First-principles data

Formula	Method	Remark	Result	measured
Pd<sub>2</sub>B(101)/CaPdF<sub>6</sub>(01-12) stack	r2SCAN+rVV10	this method failed a lab check: work of separation	work of separation per unit area 1.89 J m-2	-
In0.5625Al0.25Ga0.1875As/In0.5625Al0.4375As on InP(001)	HSE06+SOC	-	ΔE<sub>c</sub> (second layer relative to the first layer) 0.217 eV; ΔE<sub>v</sub> (first layer relative to the second layer) 0.0950 eV; calculated bandgap of the first layer 0.981 eV; calculated bandgap of the second layer 1.29 eV	-
Na<sub>3</sub>As(0001)/InP(111)B stack	r2SCAN+rVV10	-	work of separation per unit area 1.11 J m-2; smallest cross-interface atomic separation 2.55 Å; potential step due to the interface dipole -1.64 eV	-
AgScO<sub>2</sub>(0001)/monoclinic Ga<sub>2</sub>O<sub>3</sub>(100) stack	r2SCAN+rVV10	-	work of separation per unit area 0.756 J m-2; smallest cross-interface atomic separation 2.30 Å; potential step due to the interface dipole -0.251 eV	-
InGaP (In fraction 0.5)–GaAs heterointerface on GaAs(001)	HSE06+SOC	-	ΔE<sub>c</sub> (second layer relative to the first layer) -0.175 eV; ΔE<sub>v</sub> (first layer relative to the second layer) -0.460 eV; calculated bandgap of the first layer 1.94 eV; calculated bandgap of the second layer 1.30 eV	the interface of GaAs with Ga0.5In0.5P: conduction band offset 108 meV (Ga0.5In0.5P's edge is the higher, composition x about 0.5, internal photoemission); the interface of GaAs with In0.5Ga0.5P: valence band offset 0.29 eV (GaAs's edge is the higher)
TlErS<sub>2</sub>(0001)/AlInN<sub>2</sub>(110) [wurtzite (10-10)] stack	r2SCAN+rVV10	-	work of separation per unit area 0.408 J m-2; smallest cross-interface atomic separation 2.67 Å; potential step due to the interface dipole -0.680 eV	-
KLaO<sub>2</sub>(0001)/MgBr<sub>2</sub>(0001) stack	r2SCAN+rVV10	-	work of separation per unit area 0.159 J m-2; smallest cross-interface atomic separation 3.56 Å; potential step due to the interface dipole -0.190 eV	-
ScB<sub>12</sub>(100)/ZnAl<sub>2</sub>Te<sub>4</sub>(100) stack	r2SCAN+rVV10	-	smallest cross-interface atomic separation 2.07 Å; potential step due to the interface dipole -0.219 eV	-